Simulation summary

| Crystal | Space group | System | measured | Theory | Remark | Result |
|---|---|---|---|---|---|---|
| Hf2NbO6 | P-3m1 | -3.6% uniaxial strain along [0001] | - | PW91 | doubtful: the average over energy may be far from the value at the Fermi level itself, and can even change the other way | DOS within ~0.2 eV of EF 0.716 states/eV per atom |
| MoSeTe | - | isolated sheet, +3% equibiaxial in-plane strain | - | GGA-PBEsol | - | mean nearest-neighbor separation 2.631 angstrom; thickness between the outermost atoms 4.098 angstrom; minimum first-shell coordination distance d_min of Se 2.592 angstrom; longest Se bond length in the first coordination shell 2.653 angstrom |
| HfWO5 | #6 | +2.4% strain along the [001] axis, no transverse cell relaxation | - | GGA-PBE | - | calculated smallest direct gap 1.090 eV |
| In2GaAlS6 | R3 | R3 order with 50% unlike pairs | - | HSE06@PBE | - | calculated band gap 1.80 eV |
| anatase (titanium dioxide) | - | under +1.5% shear between [100] and [001] | unstrained TiO2 (anatase, I41/amd): smallest direct gap 3.5 eV | GGA-PBE | - | calculated smallest direct gap 2.472 eV |
| Ni2Sn | P63/mmc | - | - | GGA-PBEsol | - | DOS within ~0.2 eV of EF 0.606 states/eV per atom |
| BaSr2Sn3O9 | P4/mmm | - | - | r²SCAN+rVV10 | doubtful: it includes the strain energy of another functional's geometry | heat of formation -2.57 eV per atom |
| Sc2InGaO6 | P-3m1 | -2% biaxial strain in the (0001) plane | - | GGA-PBEsol | - | relative change in the (0001) interplanar spacing 1.248 % |
| Ga2AlSb3 | #119 | - | - | GGA-PBEsol | - | lattice parameter a 4.345 angstrom; unit-cell parameter c 18.34 angstrom; crystal density 5.102 g/cm³; mean nearest-neighbor separation 2.653 angstrom |
| Zn2SeTe | #156 | under +1.5% shear between [1-100] and [0001] | - | MACE-MPA-0 (machine-learned potential) | - | elastic strain energy 0.341 meV atom⁻¹; stress in shear 0.271 GPa |
| Sn4Ge2Se3Te3 | P3m1 | +4.5% shear strain between [0001] and [11-20] | - | GGA-PBEsol | - | mean nearest-neighbor separation 2.850 angstrom; minimum first-shell coordination distance d_min of Te 2.828 angstrom; longest Te bond length in the first coordination shell 3.346 angstrom |
| WReSeTe3 | #156 | - | - | rev-vdW-DF2 | - | crystal density 9.439 g/cm³; mean nearest-neighbor separation 2.662 angstrom; lattice parameter a 3.537 angstrom; unit-cell parameter c 13.51 angstrom; mean bond length between the Re site and its 6 nearest neighbours 2.615 angstrom |
| linzhiite (iron disilicide) | - | - | - | LAK | - | DOS within ~0.2 eV of EF 0.312 states/eV per atom; average Fermi velocity 2.726 10⁵ m/s |
| WPtS4 | #10 | - | - | rVV10 | - | DOS within ~0.2 eV of EF 0.481 states/eV per atom |
| WMo | #10 | biaxially strained by +2% in the (001) plane | - | GGA-PBEsol | - | DOS within ~0.2 eV of EF 0.542 states/eV per atom; elastic strain energy 19.17 meV atom⁻¹; direction-averaged in-plane stress σip (positive for tension) 9.572 GPa |
| Sb4S3Se3 | #11 | biaxially strained by +1% in the (001) plane | - | PET-MAD-S 1.6+D3(BJ) (machine-learned potential) | - | elastic strain energy 1.071 meV atom⁻¹; direction-averaged in-plane stress σip (positive for tension) 0.644 GPa |
| SbAlPAs | #156 | - | - | MACE-MPA-0 (machine-learned potential) | doubtful: it relaxed to a cell whose proportions differ from the given one's by over 8%; without LO-TO splitting | ω_max(Γ) 454 cm-1 |
| HfSi2GeO8 | #2 | pressurized to 12 GPa | - | r²SCANh | - | calculated band gap 4.71 eV |
| MgCd2ZnS4 | #156 | - | - | GGA-PBEsol | - | mean atomic volume 22.7 Å3/atom |
| WIrO6 | #123 | - | - | GGA-PBE | - | heat of formation -1.31 eV per atom |
| SnSi4 | #160 | - | - | GGA-PBEsol | - | mean atomic volume 22.6 Å3/atom |
| Co2Ni5Al7 | #10 | biaxially strained by +2.4% in the (010) plane | - | GGA-PBE | - | DOS within ~0.4 eV of EF 0.485 states/eV per atom |
| α-cadmium sulfate | - | - | - | PBE0@PBE | - | calculated smallest direct gap 5.902 eV |
| SnSi2C3 | P3m1 | - | - | PW91 | without LO-TO splitting | ω_max(Γ) 851 cm-1 |